DFT results

* W0.762Mo0.238Si2 in I4/mmm, random alloy: r2SCAN mixing energy -0.7 meV/atom, interaction parameter -0.012 eV per shared site, density 9.05 g/cm³, volume above Vegard's law 0.0 %
* Y0.5Sc0.5Ni4As2 in P42/mnm, random alloy: r2SCAN mixing energy 0.7 meV/atom, interaction parameter 0.019 eV per shared site, density 7.93 g/cm³, volume above Vegard's law 0.0 %
* CaV0.5Rh1.5O4 in Pnma, random alloy: r2SCAN+U mixing energy 1.7 meV/atom, interaction parameter 0.032 eV per shared site, density 6.25 g/cm³, volume above Vegard's law 0.1 %
* AgIn0.125Ga0.875Se2 in I-42d, disordered solid solution: r2SCAN+rVV10 mixing energy 1.7 meV/atom, interaction parameter 0.062 eV per shared site, density 5.70 g/cm³, volume above Vegard's law -0.1 %
* LaV0.125Sc0.875O3 in Pnma, disordered solid solution: r2SCAN+U mixing energy 3.1 meV/atom, interaction parameter 0.140 eV per shared site, density 5.86 g/cm³, volume above Vegard's law 0.1 %
* ZnO0.938Te0.062 in P63mc, random alloy: r2SCAN mixing energy 74.6 meV/atom, interaction parameter 2.547 eV per shared site, density 5.86 g/cm³, volume above Vegard's law -0.5 %
* Ge0.633Sn0.367 in Fd-3m, random alloy: r2SCAN mixing energy 54.5 meV/atom, interaction parameter 0.235 eV per shared site, density 5.49 g/cm³, volume above Vegard's law 0.4 %
* Ni0.233Ru0.767Al in Pm-3m, disordered solid solution: r2SCAN mixing energy -39.6 meV/atom, interaction parameter -0.443 eV per shared site, density 7.58 g/cm³, volume above Vegard's law 0.4 %